Calculated properties

According to r²SCAN+rVV10, the reaction Si-O + CH3OH → Si-OCH3 + H-O of one molecule with one Si-O bond in amorphous Zn2SiO4 (at one 1.65 Å bond picked as typical, with the attacked Si bonded to 4 O, and the leaving O to 1 Si and 2 Zn at angles of 90° and 161° to the bond, with the molecule beside it, before it reacts) (remark: a learned potential made the glass; other bonds change too) has a distance from the attacked Si to the leaving O of 1.63 Å, a distance from the attacked Si to the molecule's O of 2.68 Å, a distance from the molecule's O to the transferred H of 1.00 Å and a distance from the leaving O to the transferred H of 3.53 Å.
According to r²SCAN+rVV10, the reaction Si-O + HCl → Si-Cl + H-O of one molecule with one Si-O bond in low-density amorphous SiO₂ (precursor state, intact molecule beside a representative 1.62 Å bond in a 123° Si–O–Si bridge, target Si bound to 4 O, departing O to 2 Si) (remark: the glass is a bond-switching model) has a distance from the attacked Si to the leaving O of 1.63 Å, a distance from the attacked Si to the molecule's Cl of 4.07 Å, a distance from the molecule's Cl to the transferred H of 1.29 Å and a distance from the leaving O to the transferred H of 2.05 Å.
At the r²SCAN+rVV10 level, the reaction Si-O + NH3 → Si-NH2 + H-O of one molecule with one Si-O bond in a-Hf₂Si₂O₅N₂ (at one 1.61 Å bond picked for a low product, with the attacked Si bonded to 3 O and 1 N, and the leaving O to 1 Si and 1 Hf at an angle of 97° to the bond, with the molecule beside it, before it reacts) (remark: a learned potential made the glass; other bonds change too) shows a distance from the attacked Si to the leaving O of 1.61 Å, a distance from the attacked Si to the molecule's N of 3.45 Å, a distance from the molecule's N to the transferred H of 1.02 Å and a distance from the leaving O to the transferred H of 2.82 Å.
At the r²SCAN+rVV10 level, the reaction Si-O + HBr → Si-Br + H-O of one molecule with one Si-O bond in non-crystalline SiOₓ of composition x = 1.75 (Si₄₀O₇₀ cell) (precursor state, intact molecule beside a representative 1.63 Å bond in a 137° Si–O–Si bridge, target Si bound to 4 O, departing O to 2 Si) (remark: the glass is a bond-switching model) shows a distance from the attacked Si to the leaving O of 1.63 Å, a distance from the attacked Si to the molecule's Br of 4.05 Å, a distance from the molecule's Br to the transferred H of 1.43 Å and a distance from the leaving O to the transferred H of 2.99 Å.
According to r²SCAN+rVV10, the reaction Si-O + H2S → Si-SH + H-O of one molecule with one Si-O bond in amorphous SiO₂ containing one OH for every six silicon atoms (simulated as Si₃₆O₇₅H₆) (precursor state, intact molecule beside a representative 1.59 Å bond in a 172° Si–O–Si bridge, target Si bound to 4 O, departing O to 2 Si) (remark: the glass is a bond-switching model) has a distance from the attacked Si to the leaving O of 1.60 Å, a distance from the attacked Si to the molecule's S of 3.25 Å, a distance from the molecule's S to the transferred H of 1.34 Å and a distance from the leaving O to the transferred H of 3.20 Å.
According to r²SCAN+rVV10, the reaction Si-O + CH3OH → Si-OCH3 + H-O of one molecule with one Si-O bond in organosilicate glass (SiCOH) with CH2 as a quarter of its bridges (modelled as Si32C16O48H32) (at one 1.62 Å bond picked as typical, with the attacked Si bonded to 4 O, and the leaving O to 2 Si at an angle of 128° to the bond, in the product) (remark: the glass is a bond-switching model) has a distance from the attacked Si to the leaving O of 3.60 Å, a distance from the attacked Si to the molecule's O of 1.63 Å, a distance from the molecule's O to the transferred H of 1.61 Å and a distance from the leaving O to the transferred H of 0.98 Å.
At the r²SCAN+rVV10 level, the reaction Si-O + HCl → Si-Cl + H-O of one molecule with one Si-O bond in a-Al₂SiO₅ (precursor state, intact molecule beside a representative 1.63 Å bond in a 137° Si–O–Si bridge, target Si bound to 4 O, departing O to 2 Si) (remark: a learned potential made the glass; other bonds change too) shows a distance from the attacked Si to the leaving O of 1.59 Å, a distance from the attacked Si to the molecule's Cl of 3.13 Å, a distance from the molecule's Cl to the transferred H of 1.29 Å and a distance from the leaving O to the transferred H of 2.93 Å.
At the r²SCAN+rVV10 level, the reaction Si-O + HF → Si-F + H-O of one molecule with one Si-O bond in a-CaMgSi₂O₆ (one 1.62 Å Si–O bond chosen for a low transition state, attacked Si bonded to 4 O, leaving O bonded to 1 Si and 2 Mg at 110° and 120° to the bond, in the product) (remark: a learned potential made the glass; other bonds change too; the attacked bond doesn't fully break) shows a distance from the attacked Si to the leaving O of 1.72 Å, a distance from the attacked Si to the molecule's F of 1.83 Å, a distance from the molecule's F to the transferred H of 2.06 Å and a distance from the leaving O to the transferred H of 0.98 Å.
According to r²SCAN+rVV10, the reaction Si-O + HBr → Si-Br + H-O of one molecule with one Si-O bond in a-MgSiO₃ (at one 1.66 Å bond picked for a low transition state and for a low product, with the attacked Si bonded to 4 O, and the leaving O to 1 Si and 2 Mg at angles of 93° and 115° to the bond, in the product) (remark: a learned potential made the glass; other bonds change too; the molecule splits at another bond first; the attacked bond doesn't fully break) has a distance from the attacked Si to the leaving O of 1.75 Å, a distance from the attacked Si to the molecule's Br of 2.48 Å, a distance from the molecule's Br to the transferred H of 3.35 Å and a distance from the leaving O to the transferred H of 0.97 Å.